DFT results

Ti2TaAu in Ama2, #40 by PBEsol+DMFT → largest long-lived d-shell local moment in the paramagnetic state 0.158 μ_B, largest unscreened (instantaneous) d-shell local moment 1.649 μ_B, quasiparticle mass enhancement 1.127